Simulation summary

| formula | symmetry | case | theory | remark | result |
|---|---|---|---|---|---|
| monoclinic CdCu2SiSe2S2 | C2 | aluminum substitutional on silicon | r2SCAN with HSE06 band edges | - | (0/−1) thermodynamic transition level above the valence band edge 0.10 eV; (0/−1) thermodynamic transition level below the conduction band edge 1.77 eV |
| chalcopyrite zinc silicon arsenide | - | arsenic-on-silicon antisite | HSE06 hybrid DFT | - | (+1/0) thermodynamic transition level above the valence band edge 1.15 eV; (+1/0) thermodynamic transition level below the conduction band edge 0.61 eV; (0/−1) thermodynamic transition level above the valence band edge 1.54 eV; (0/−1) thermodynamic transition level below the conduction band edge 0.23 eV |
| HfSiO4 | I41/amd | F on O's site next to N on O's site | PBE0 | the host may rearrange around F_O–N_O(-2) | (0/−2) thermodynamic transition level above the valence band edge 6.31 eV |
| hexagonal MoTe2 (molybdenum ditelluride) | P-6m2 | tantalum substitutional on molybdenum, Wyckoff position 2h (1/3, 2/3, 0.32) | HSE06 hybrid DFT | further charges may be stable | (0/−1) thermodynamic transition level above the valence band edge 0.26 eV; (0/−1) thermodynamic transition level below the conduction band edge 1.01 eV |
| chalcopyrite silver indium telluride | - | hydrogen interstitial | r2SCAN+rVV10 with HSE06 band edges | - | (+1/−1) thermodynamic transition level above the valence band edge 0.75 eV; (+1/−1) thermodynamic transition level below the conduction band edge 0.24 eV |
| wurtzite beryllium telluride | - | oxygen substitutional on tellurium | HSE06 hybrid DFT | - | (0/−2) thermodynamic transition level above the valence band edge 1.72 eV; (0/−2) thermodynamic transition level below the conduction band edge 1.20 eV |
| tetragonal Na2LiN3H6 | P42/m | magnesium substitutional on lithium | r2SCAN with HSE06 band edges | - | (+1/0) thermodynamic transition level above the valence band edge 3.96 eV; (+1/0) thermodynamic transition level below the conduction band edge 0.03 eV |
| monoclinic Hf3O3N2 | Cm | vacant nitrogen site, site 2a: 0.16 0 0.51 | HSE06 hybrid DFT | further charges may be stable | (0/−1) thermodynamic transition level above the valence band edge 4.02 eV; (0/−1) thermodynamic transition level below the conduction band edge 0.41 eV; (−1/−2) thermodynamic transition level above the valence band edge 4.33 eV; (−1/−2) thermodynamic transition level below the conduction band edge 0.10 eV |
| alpha-Al2O3 | R-3c | C on Al's site next to Zr on Al's site | r2SCAN meta-GGA | C_Al–Zr_Al(-2) has rearranged away from the named sites; the host may rearrange around C_Al–Zr_Al(-2); C_Al–Zr_Al(-3) has rearranged away from the named sites; the host may rearrange around C_Al–Zr_Al(-3) | (−2/−3) thermodynamic transition level above the valence band edge 5.10 eV |
| α-lanthanum sulfide | - | magnesium substitutional on lanthanum, Wyckoff 4c, x = 0.26, y = 0.25, z = 0.96 | HSE06 hybrid DFT | - | (+1/−1) thermodynamic transition level above the valence band edge 0.87 eV; (+1/−1) thermodynamic transition level below the conduction band edge 0.86 eV |
| monoclinic hafnium oxide | P21/c | magnesium substitutional on hafnium complexed with a barium substitutional on hafnium | r2SCAN meta-GGA | the host may rearrange around Ba_Hf–Mg_Hf(0); the host may rearrange around Ba_Hf–Mg_Hf(-2) | (0/−2) thermodynamic transition level above the valence band edge 0.45 eV |
| Si2Se3S | Cm | Fe on Si's site | HSE06 hybrid DFT | - | (0/−1) thermodynamic transition level above the valence band edge 0.77 eV; (0/−1) thermodynamic transition level below the conduction band edge 2.12 eV; (−1/−2) thermodynamic transition level above the valence band edge 2.82 eV; (−1/−2) thermodynamic transition level below the conduction band edge 0.08 eV |